DFT results

1. Si$_2$TiV (R-3m, #166): DFT-PBE (remark: doubtful: it includes the strain energy of another functional's geometry) formation energy from the elements -0.21 eV per atom
2. CHf (P6$_3$/mmc, #194): DFT-PBE average DOS within approximately ±0.2 eV of the Fermi level 0.085 states/eV per atom
3. CoCu$_3$ (Cmmm, #65), +3% (001) biaxial strain: PET-OMat-S (machine-learned potential) atomic volume 12.0 Å³/atom
4. β1-Ni$_3$Si: DFT-PBEsol average DOS within approximately ±0.2 eV of the Fermi level 0.552 states/eV per atom, average Fermi velocity 1.505 10⁵ m/s, shear modulus (VRH average) 118.7 GPa, polycrystalline Young's modulus (Hill) 305.8 GPa, c$_{11}$ 355.1 GPa, c$_{12}$ 184.1 GPa [measured: Young's modulus 139.3 GPa]
5. GeHf$_2$Mg$_4$N$_8$Si (P1, #1): SevenNet-l3i5 (machine-learned potential) (remark: without LO-TO splitting) highest optical phonon frequency at Γ 784 1/cm
6. Ge$_2$PbSi (P3m1, #156), under biaxial strain of +1.6% in the (0001) plane, other dimensions fixed: DFT (r2SCAN) average DOS within approximately ±0.4 eV of the Fermi level 0.141 states/eV per atom
7. FeLaO$_3$ (Pm-3m, #221): MS2 total magnetic moment per atom 0.20 μ_B/atom [measured: FeLaO3 (orthorhombic perovskite, Pnma): saturation moment per atom 0.0088 μB (single crystal, in a saturating field, weak ferromagnetic moment of canted antiferromagnet)]
8. MoO$_6$W (P4mm, #99), +1.5% (001) biaxial strain: DFT-PBE atomic volume 14.6 Å³/atom
9. FeLi$_5$Ni$_4$O$_{10}$ (R-3m, #166): PBE+U a 2.919 angstrom, length of lattice vector c 71.96 angstrom
10. S$_2$Se$_2$SnTi, two-dimensional crystal, in the HfSnS$_2$Se$_2$ lattice: HSE03 (remark: doubtful: this k-mesh is coarse for a metal) CBM depth below vacuum 6.14 eV
11. PtSe$_2$Te$_2$W (P2/m, #10): r²SCAN+rVV10 average DOS within approximately ±0.2 eV of the Fermi level 0.558 states/eV per atom
12. CsI$_3$Pb (I4/mcm, #140): AM05 average electron effective mass 0.18 m0